DFT results

HISS gives Hf-site In near the a-HfO₂/a-InGaZnO₄ interface (0.4 Å into the amorphous HfO2 from interface 1, at a site bonded to 6 O, Fermi level at the VBM of amorphous InGaZnO4, against tetragonal In and hcp Hf) (remark: one site in one model; not converged with the cell's size; a hybrid's energy for a metal is a doubtful reference; not checked against measurements) a formation energy of the defect with charge q = 0 of 8.03 eV and a formation energy of the defect with charge q = -1 of 9.50 eV.
r²SCAN predicts that an O atom (bonded to 2 In and 1 Zn; 2.63 Å from the defect) at an O vacancy holding one H (charge +1; as H on metal; the missing O was bonded to 3 In and 1 Zn; nearest metals In at 1.8 Å, Zn at 2.0 Å, In at 2.2 Å, Ga at 3.5 Å and Zn at 3.7 Å) in amorphous In-Ga-Zn oxide (In:Ga:Zn = 2:1:2) (remark: not checked against measurements; a learned potential made the glass; includes a lasting rearrangement of the glass; without the cell's charged background, about 0.2 eV higher per unit of positive charge; with the core hole its sign may differ) has an initial-state chemical shift of the O 1s binding energy from its mean in the defect-free film of -0.25 eV and an initial-state O 1s core-level binding energy shift relative to the same atom in the defect-free structure of -0.09 eV.
r2SCAN + transition-state theory predicts that V_O in a-In-Mg-Zn-O (In:Mg:Zn = 3:1:2) (mean over sites) (remark: a learned potential made the glass; not checked against measurements) has a log10 vacancy hopping rate [s⁻¹], lowest-Ea jump, charge +2, 100 °C of 3.1, a log10 vacancy hopping rate [s⁻¹], lowest-Ea jump, charge +2, 250 °C of 6.0 and a log10 vacancy hopping rate [s⁻¹], lowest-Ea jump, charge +2, 400 °C of 7.6.
r2SCAN+rVV10 gives a single Re adatom on clean GaN(10-10) (remark: this method missed its lab check on metal adatoms; a lower site may have been missed; the adatom is metastable, as it's lower once it enters or rearranges the surface) an Ead, free-atom reference (negative for exothermic adsorption) of -3.261 eV.
r2SCAN+rVV10//rev-vdW-DF2 predicts that CF₃C(O)O(a) → CF₂C(O)O(a) + F(a) on the Ir(111) surface with a preadsorbed oxygen density of 5.8 atoms/nm² (1.03 nm² cell) (remark: the same calculation in rev-vdW-DF2 missed its lab check on clean surfaces' barriers) has an activation energy (Ea) relative to the adsorbed reactant state of 2.22 eV, an activation barrier for the back reaction starting from separately adsorbed products of 1.73 eV and a coverage-induced shift of the transition-state energy from its clean-surface value, both relative to the gas phase of 0.78 eV.
HSE06 predicts that the Al-Sc pair (Al_Hf–Sc_Hf) in polar orthorhombic hafnium oxide (Pca2₁) (charge -1, spin 1/2, about C1 symmetry, nucleus: O with 1 Sc at 2.04 Å and 2 Hf at 2.09 to 2.15 Å, 2.81 Å from the atom with the most spin) (remark: this charge is never the stable one; the electron may be partly the host's own) has a smallest-magnitude principal value of the ¹⁷O hyperfine tensor of -1.66 MHz, a ¹⁷O HFC principal value Aii (second largest in magnitude) of -1.80 MHz, a ¹⁷O HFC principal value Aii (greatest in magnitude) of -19.5 MHz and a core correction A1c to the ¹⁷O Fermi-contact hyperfine coupling of 4.82 MHz.
r2SCAN + transition-state theory predicts that substitutional F at the O site in a-InGaZnO with In:Ga:Zn = 2:1:3 (mean over sites) (remark: a learned potential made the glass; not checked against measurements; a lower hop is often missed; one hop doesn't show how mobile it is) has a log₁₀ of the minimum-barrier F site-to-site hop rate (per s), charge +1, at 100 °C of -12.4, a log₁₀ of the minimum-barrier F site-to-site hop rate (per s), charge +1, at 250 °C of -5.3 and a log₁₀ of the minimum-barrier F site-to-site hop rate (per s), charge +1, at 400 °C of -1.3.
r2SCAN+rVV10 gives a wurtzite-type ZnO(0001) capacitor with N-terminated HfN(111) electrodes at zero bias (8 cation planes thick, rock-salt HfN strained to fit the film, abrupt single-domain model) (remark: not checked against measurements) a minimum principal strain of the electrode matched to the film (tensile positive) of 1.1 % and a maximum principal strain of the electrode matched to the film (tensile positive) of 1.1 %.
rev-vdW-DF2//r2SCAN+rVV10 gives the etch step (*N)3Si(NH2) + HF(g) + H2O(g) → (*N)3SiF + H2O(g) + NH3(g) (HF replacing NH2, with H2O as the proton's relay) on β-Si₃N₄(10-10) with a mixed termination of 4.5 NH₂ nm⁻² and 4.5 NH nm⁻² (1.32 nm² cell) (remark: not checked against measurements; a better way to the gas may need less) an E_des (both gaseous products together) of 1.06 eV.
r2SCAN on HSE06 geometries predicts that interstitial H (Hᵢ) in zircon (ZrSiO₄) (charge 0, spin 1/2, about C1 symmetry, nucleus: Zr with 8 O at 2.16 to 2.34 Å and 1 H at 2.53 Å, with the most spin) (remark: hardly checked against measurements for such a metal; this charge is never the stable one; the orbital term is left out, and may be large; the isotropic part lacks core polarization; in a test radical the isotropic part was over 25% off the all-electron value) has a b(⁹¹Zr) (axial hf coupling, A∥ = a + 2b) of 22.4 MHz.
HSE06 gives a complex of one oxygen vacancy and 2 hydrogen atoms near the interface of orthorhombic-phase Hf₀.₅Zr₀.₅O₂(100) on amorphous SiO₂ (1.9 Å into the amorphous SiO2 from interface 1) (remark: one site in one model) a M_tot (spin) for charge state -2 of 0.00 μ_B.
PBE0-D3(BJ)/SMD//B3LYP-D4 with 12 explicit outer waters gives the loss of H⁺ and H₂O from [Fe(C₃H₃O₄)(H₂O)₅]⁺ to give [Fe(C₃H₂O₄)(H₂O)₄] in water (ligand, in any protonation state: malonate) (remark: the same calculation in ωB97M-V/SMD missed its lab check; the method's mean absolute error on like measurements is 2.2 log units) an acid ionization constant (pK_a) at 25 °C of -0.4.
optB88-vdW//rev-vdW-DF2 gives the reaction Al(C2H5)3I* → Al(C2H5)3* + I* on Al/Cu-terminated η2-CuAl(001) (axes b < c < a) (remark: the same calculation in rev-vdW-DF2 missed its lab check; only an estimate, as no saddle converged) an activation energy (Ea) relative to the adsorbed reactant state of 0.50 eV.
optB86b-vdW on r2SCAN geometries gives vacancy-mediated migration of Au in ruthenium aluminide (Pm-3m) (starting from Au on Al's site and a vacancy of Al, whose lowest pair has Au moved to Ru's site) (remark: the same calculation in r2SCAN missed its lab check; a structure wasn't relaxed in its final electronic state; the lowest pair isn't fully relaxed; a lower, disordered structure isn't counted; an upper bound; the vacancy wasn't relaxed in its final electronic state) an extrinsic diffusion activation energy (fixed vacancy concentration) of 2.89 eV.
PBE0-D3(BJ)//ωB97X-D3(BJ) predicts that gaseous PdF(hfac)⁺ (doublet, cation of: fluoro(hexafluoroacetylacetonato)palladium) has a change in electronic energy from doublet to quartet of 0.39 eV.
PBE0-D3(BJ)/SMD//B3LYP-D4 predicts that Si–H bond cleavage in SiH₂(OH)-H by F⁻ in aqueous solution (3 further explicit waters, etchant at 1 mol/L, associative path) (remark: this method missed its lab check) has a largest free energy barrier at 25 °C measured from the reactants or any preceding minimum of 86.5 kJ mol⁻¹ and a base-10 logarithm of the per-bond Eyring rate in s⁻¹ at 25 °C and an etchant concentration of 1 mol L⁻¹ of -2.4.